{"formula": "O3-cobalt dioxide", "case": "ultrathin sheet, 2L", "xc": "HSE06+D3(BJ)", "remark": "doubtful", "computed E_g [eV]": 2.55}